Calculated properties

freestanding 2H-phase MoS2 monolayer with one Mo atom replaced by Ta under 2% in-plane biaxial tension
functional: HSE06
remark: a lower bound, as the guest's own compounds aren't counted; not checked against measurements
formation energy when neutral (Mo-rich, with Ta from bcc Ta): -0.63 eV
formation energy when neutral (S-rich, with Ta from bcc Ta): -3.51 eV

atomic tungsten adsorbed on suspended monolayer 2H-WS2 subjected to 2% equibiaxial tension
functional: HSE06
remark: the same atoms are lower as another defect; not checked against measurements
formation energy when neutral (from bcc W): 6.08 eV
formation energy when neutral (W-rich): 6.08 eV
formation energy when neutral (S-rich): 8.78 eV

Cl on Se's site beside a vacancy of Se across the layer in free-standing monolayer 2H-WSe2
functional: r2SCAN+rVV10
remark: a lower bound, as the guest's own compounds aren't counted; not checked against measurements
formation energy when neutral (W-rich, with Cl from Cl2 gas): 1.65 eV
formation energy when neutral (Se-rich, with Cl from Cl2 gas): 3.27 eV